Calculated properties

When rhombohedral PbSb<sub>2</sub>S<sub>4</sub> (R-3m) is calculated with rev-vdW-DF2, the magnetic moment per atom is 0.00 μ_B/atom.
When rhombohedral ScH<sub>3</sub> (scandium trihydride) (R-3c) is calculated with r2SCAN meta-GGA, the magnetic moment per atom is 0.00 μ_B/atom.
We ran HSE06 hybrid DFT on monoclinic Sr<sub>2</sub>HgS<sub>3</sub> (C2/m) and found that its magnetic moment per atom is 0.00 μ_B/atom.
When Zr6P2O (C2/m) is calculated with r2SCAN+rVV10, the magnetic moment per atom is 0.00 μ_B/atom.
When rhombohedral AcThSnI (R3m) is calculated with r2SCAN meta-GGA, the magnetic moment per atom is 0.00 μ_B/atom.
When triclinic LiGeI<sub>3</sub> (P1) is calculated with r2SCAN+rVV10, the magnetic moment per atom is 0.00 μ_B/atom.
When monoclinic CaPI (P2<sub>1</sub>/m) is calculated with rev-vdW-DF2, the magnetic moment per atom is 0.00 μ_B/atom.
When orthorhombic K<sub>2</sub>NaGaP<sub>2</sub> (Ibam) is calculated with vdW-DF3-opt2, the magnetic moment per atom is 0.00 μ_B/atom.
We ran r2SCAN meta-GGA on CsZr3Bi3Te (R-3m) and found that its magnetic moment per atom is 0.00 μ_B/atom.
We ran r2SCAN meta-GGA on orthorhombic Ti<sub>2</sub>W<sub>4</sub>Tc (Cmmm) and found that its magnetic moment per atom is 0.00 μ_B/atom.
We ran r2SCAN+rVV10 on trigonal RbGeCl<sub>3</sub> (rubidium germanium chloride) (P-3m1) and found that its magnetic moment per atom is 0.00 μ_B/atom.
We ran r2SCAN+rVV10 on rhombohedral CoPtCu<sub>2</sub>Au<sub>7</sub>O<sub>2</sub> (R3m) and found that its magnetic moment per atom is 0.00 μ_B/atom.
We ran r2SCAN+rVV10 on tetragonal RaZn<sub>2</sub>As<sub>2</sub> (I4/mmm) and found that its magnetic moment per atom is 0.00 μ_B/atom.
We ran r2SCAN meta-GGA on trigonal ScIn<sub>2</sub>Te<sub>3</sub> (P-3m1) and found that its magnetic moment per atom is 0.00 μ_B/atom.
When Sr2Mg2AuP3 (P63/mmc) is calculated with r2SCAN meta-GGA, the magnetic moment per atom is 0.00 μ_B/atom.
When Li5Mg3Pd5Ge5 (R3m) is calculated with DFT (PBEsol), the magnetic moment per atom is 0.00 μ_B/atom.
When tetragonal YNbCo<sub>4</sub>B<sub>4</sub> (P4/mmm) is calculated with r2SCAN meta-GGA, the magnetic moment per atom is 0.00 μ_B/atom.
We ran r2SCAN meta-GGA on rhombohedral Sn<sub>4</sub>P<sub>3</sub> (tetratin triphosphide) (R-3m) and found that its magnetic moment per atom is 0.00 μ_B/atom.
We ran vdW-DF3-opt2 on trigonal K<sub>2</sub>Ag<sub>3</sub>Cl (P321) and found that its magnetic moment per atom is 0.00 μ_B/atom.
We ran r2SCAN meta-GGA on tetragonal MgPd<sub>6</sub>SnB (P4<sub>2</sub>/mmc) and found that its magnetic moment per atom is 0.00 μ_B/atom.
When rhombohedral Rb<sub>4</sub>Ta<sub>3</sub>SbO<sub>12</sub> (R3m) is calculated with HSE06 hybrid DFT, the magnetic moment per atom is 0.00 μ_B/atom.
We ran r2SCAN+rVV10 on trigonal Ba<sub>4</sub>N<sub>2</sub>HCl (P-3m1) and found that its magnetic moment per atom is 0.00 μ_B/atom.
We ran r2SCAN+rVV10 on cubic ordered Mg<sub>0.5</sub>Cd<sub>0.5</sub> (Pm-3m) and found that its magnetic moment per atom is 0.00 μ_B/atom.
When trigonal LiAs (lithium monoarsenide) (P3<sub>2</sub>21) is calculated with r2SCAN+D4, the magnetic moment per atom is 0.00 μ_B/atom.
We ran r2SCAN+rVV10 on orthorhombic CrSeBr (chromium selenide bromide) (Pmmn) (remark: the magnetic order is undecided) and found that its magnetic moment per atom is 1.00 μ_B/atom.
We ran r2SCAN+D4 on monoclinic TiH<sub>2</sub>Se<sub>4</sub> (P2<sub>1</sub>) and found that its magnetic moment per atom is 0.00 μ_B/atom.
When cubic La<sub>2</sub>CF (Fd-3m) is calculated with r2SCAN meta-GGA, the magnetic moment per atom is 0.00 μ_B/atom.
When cubic LaPd<sub>3</sub>H<sub>4</sub> (Pm-3m) is calculated with r2SCAN meta-GGA, the magnetic moment per atom is 0.00 μ_B/atom.
We ran r2SCAN meta-GGA on Sr₂CoSeO₆ (Fm3̄m, #225) and found that its magnetic moment per atom is 0.00 μ_B/atom.
We ran HSE06 hybrid DFT on orthorhombic Li<sub>3</sub>AuSe<sub>2</sub> (Ibam) and found that its magnetic moment per atom is 0.00 μ_B/atom.
We ran r2SCAN+rVV10 on rhombohedral TlPt<sub>2</sub>S<sub>3</sub> (R-3m) and found that its magnetic moment per atom is 0.00 μ_B/atom.
When tetragonal MoTcRh<sub>2</sub> (I-4m2) is calculated with r2SCAN meta-GGA, the magnetic moment per atom is 0.00 μ_B/atom.